Simulation summary

According to r2SCAN, orthorhombic yttrium platinum sulfide (Y4PtS3) (Cmmm, orthorhombic) has a reflectance at a wavelength of 450 nm of 27 %, a reflectance at a wavelength of 550 nm of 32 %, a reflectance at a wavelength of 633 nm of 32 % and a reflectance at a wavelength of 650 nm of 33 %.

According to r2SCAN, orthorhombic Rh-In compound Rh2In3 (Immm, orthorhombic) has a reflectance at a wavelength of 450 nm of 40 %, a reflectance at a wavelength of 550 nm of 42 %, a reflectance at a wavelength of 633 nm of 50 % and a reflectance at a wavelength of 650 nm of 52 %.

At the r2SCAN+rVV10 level, tetragonal calcium cobalt silicide (CaCoSi) (P4/nmm, tetragonal) shows a reflectance at a wavelength of 450 nm of 31 %, a reflectance at a wavelength of 550 nm of 41 %, a reflectance at a wavelength of 633 nm of 52 % and a reflectance at a wavelength of 650 nm of 54 %.

According to r2SCAN, ScNi (Pnma) has a reflectance at a wavelength of 450 nm of 48 %, a reflectance at a wavelength of 550 nm of 54 %, a reflectance at a wavelength of 633 nm of 60 % and a reflectance at a wavelength of 650 nm of 60 %.

According to r2SCAN, cubic Ho-Cu-Ag compound HoCu4Ag (F-43m, cubic) has a reflectance at a wavelength of 450 nm of 53 %, a reflectance at a wavelength of 550 nm of 62 %, a reflectance at a wavelength of 633 nm of 57 % and a reflectance at a wavelength of 650 nm of 55 %.

According to r2SCAN, Ca2MgNi2 (C2/c) has a reflectance at a wavelength of 450 nm of 55 %, a reflectance at a wavelength of 550 nm of 59 %, a reflectance at a wavelength of 633 nm of 60 % and a reflectance at a wavelength of 650 nm of 61 %.

At the r2SCAN level, orthorhombic barium rhodium iridium boride (Ba2Rh3Ir2B4) (Fmmm, orthorhombic) shows a reflectance at a wavelength of 450 nm of 41 %, a reflectance at a wavelength of 550 nm of 45 %, a reflectance at a wavelength of 633 nm of 46 % and a reflectance at a wavelength of 650 nm of 46 %.

According to r2SCAN, monoclinic Sc-Ag-Al compound Sc3Ag4Al2 (C2/m, monoclinic) has a reflectance at a wavelength of 450 nm of 47 %, a reflectance at a wavelength of 550 nm of 52 %, a reflectance at a wavelength of 633 nm of 57 % and a reflectance at a wavelength of 650 nm of 58 %.

At the r2SCAN level, monoclinic La-Ru-Zn compound LaRuZn3 (P21/m, monoclinic) shows a reflectance at a wavelength of 450 nm of 53 %, a reflectance at a wavelength of 550 nm of 53 %, a reflectance at a wavelength of 633 nm of 54 % and a reflectance at a wavelength of 650 nm of 54 %.

According to r2SCAN, tetragonal yttrium platinum arsenide (YPt3As) (I4mm, tetragonal) has a reflectance at a wavelength of 450 nm of 52 %, a reflectance at a wavelength of 550 nm of 45 %, a reflectance at a wavelength of 633 nm of 55 % and a reflectance at a wavelength of 650 nm of 58 %.

At the r2SCAN level, orthorhombic Hf-Ga compound Hf3Ga (Cmcm, orthorhombic) shows a reflectance at a wavelength of 450 nm of 47 %, a reflectance at a wavelength of 550 nm of 56 %, a reflectance at a wavelength of 633 nm of 54 % and a reflectance at a wavelength of 650 nm of 54 %.

At the r2SCAN level, orthorhombic La-Ir-Ga compound LaIr2Ga3 (Cmcm, orthorhombic) shows a reflectance at a wavelength of 450 nm of 41 %, a reflectance at a wavelength of 550 nm of 51 %, a reflectance at a wavelength of 633 nm of 56 % and a reflectance at a wavelength of 650 nm of 57 %.

According to r2SCAN, Ba4Mg6F19 (I23) has a reflectance at a wavelength of 450 nm of 1 %, a reflectance at a wavelength of 550 nm of 2 %, a reflectance at a wavelength of 633 nm of 3 % and a reflectance at a wavelength of 650 nm of 2 %.

At the r2SCAN level, hexagonal Zr-Rh-Pd-Zn compound Zr3Rh2PdZn3 (P-62m, hexagonal) shows a reflectance at a wavelength of 450 nm of 52 %, a reflectance at a wavelength of 550 nm of 54 %, a reflectance at a wavelength of 633 nm of 52 % and a reflectance at a wavelength of 650 nm of 53 %.

At the r2SCAN level, orthorhombic Mg-Ru-In compound Mg2RuIn (Imm2, orthorhombic) shows a reflectance at a wavelength of 450 nm of 48 %, a reflectance at a wavelength of 550 nm of 48 %, a reflectance at a wavelength of 633 nm of 47 % and a reflectance at a wavelength of 650 nm of 48 %.

According to r2SCAN, monoclinic zirconium nickel germanide (Zr2NiGe) (P21/m, monoclinic) has a reflectance at a wavelength of 450 nm of 43 %, a reflectance at a wavelength of 550 nm of 43 %, a reflectance at a wavelength of 633 nm of 49 % and a reflectance at a wavelength of 650 nm of 49 %.

At the r2SCAN level, orthorhombic Sc-Zn-Al compound Sc2Zn4Al3 (Cmce, orthorhombic) shows a reflectance at a wavelength of 450 nm of 55 %, a reflectance at a wavelength of 550 nm of 57 %, a reflectance at a wavelength of 633 nm of 60 % and a reflectance at a wavelength of 650 nm of 60 %.

At the r2SCAN+rVV10 level, Y8BiSb3Te4 (R-3m) shows a reflectance at a wavelength of 450 nm of 33 %, a reflectance at a wavelength of 550 nm of 30 %, a reflectance at a wavelength of 633 nm of 26 % and a reflectance at a wavelength of 650 nm of 25 %.

According to r2SCAN, cubic Sc-Fe-Pd compound ScFePd6 (Fm-3m, cubic) has a reflectance at a wavelength of 450 nm of 60 %, a reflectance at a wavelength of 550 nm of 61 %, a reflectance at a wavelength of 633 nm of 56 % and a reflectance at a wavelength of 650 nm of 55 %.

At the r2SCAN level, cubic vanadium rhodium nitride (V3RhN) (Pm-3m, cubic) shows a reflectance at a wavelength of 450 nm of 59 %, a reflectance at a wavelength of 550 nm of 56 %, a reflectance at a wavelength of 633 nm of 61 % and a reflectance at a wavelength of 650 nm of 61 %.

According to r2SCAN, orthorhombic magnesium iridium boride (Mg6Ir11B6) (Pmmm, orthorhombic) has a reflectance at a wavelength of 450 nm of 42 %, a reflectance at a wavelength of 550 nm of 47 %, a reflectance at a wavelength of 633 nm of 49 % and a reflectance at a wavelength of 650 nm of 49 %.

According to r2SCAN+rVV10, cubic barium gallium oxide (Ba12Ga3O4) (Im-3, cubic) has a reflectance at a wavelength of 450 nm of 42 %, a reflectance at a wavelength of 550 nm of 39 %, a reflectance at a wavelength of 633 nm of 39 % and a reflectance at a wavelength of 650 nm of 40 %.

At the r2SCAN level, La3Pd7Cu2 (R-3m) shows a reflectance at a wavelength of 450 nm of 54 %, a reflectance at a wavelength of 550 nm of 56 %, a reflectance at a wavelength of 633 nm of 57 % and a reflectance at a wavelength of 650 nm of 57 %.

At the r2SCAN level, orthorhombic HfZr2NiAu2Al3 (Amm2, orthorhombic) shows a reflectance at a wavelength of 450 nm of 50 %, a reflectance at a wavelength of 550 nm of 54 %, a reflectance at a wavelength of 633 nm of 54 % and a reflectance at a wavelength of 650 nm of 53 %.

At the r2SCAN+rVV10 level, trigonal La3Sb2Se (P-3m1, trigonal) shows a reflectance at a wavelength of 450 nm of 34 %, a reflectance at a wavelength of 550 nm of 34 %, a reflectance at a wavelength of 633 nm of 34 % and a reflectance at a wavelength of 650 nm of 33 %.

At the r2SCAN level, orthorhombic Ir-Pd compound IrPd (Pmmn, orthorhombic) shows a reflectance at a wavelength of 450 nm of 75 %, a reflectance at a wavelength of 550 nm of 78 %, a reflectance at a wavelength of 633 nm of 79 % and a reflectance at a wavelength of 650 nm of 79 %.

At the r2SCAN level, tetragonal Sr-Zn-In compound SrZnIn3 (I4mm, tetragonal) shows a reflectance at a wavelength of 450 nm of 67 %, a reflectance at a wavelength of 550 nm of 58 %, a reflectance at a wavelength of 633 nm of 60 % and a reflectance at a wavelength of 650 nm of 61 %.

According to r2SCAN, hexagonal Zr-W-Ir compound ZrWIr6 (P-6m2, hexagonal) has a reflectance at a wavelength of 450 nm of 60 %, a reflectance at a wavelength of 550 nm of 58 %, a reflectance at a wavelength of 633 nm of 58 % and a reflectance at a wavelength of 650 nm of 58 %.

According to r2SCAN, Hf3Ni (Pm-3n) has a reflectance at a wavelength of 450 nm of 62 %, a reflectance at a wavelength of 550 nm of 63 %, a reflectance at a wavelength of 633 nm of 66 % and a reflectance at a wavelength of 650 nm of 66 %.

At the r2SCAN level, orthorhombic Sc-Mg-Ir compound Sc3Mg2Ir (Cmmm, orthorhombic) shows a reflectance at a wavelength of 450 nm of 45 %, a reflectance at a wavelength of 550 nm of 55 %, a reflectance at a wavelength of 633 nm of 58 % and a reflectance at a wavelength of 650 nm of 58 %.

At the r2SCAN level, 3R-calcium digermanide shows a reflectance at a wavelength of 450 nm of 53 %, a reflectance at a wavelength of 550 nm of 47 %, a reflectance at a wavelength of 633 nm of 45 % and a reflectance at a wavelength of 650 nm of 44 %.

At the r2SCAN level, orthorhombic calcium copper phosphide (CaCuP2) (Fmm2, orthorhombic) shows a reflectance at a wavelength of 450 nm of 33 %, a reflectance at a wavelength of 550 nm of 36 %, a reflectance at a wavelength of 633 nm of 39 % and a reflectance at a wavelength of 650 nm of 39 %.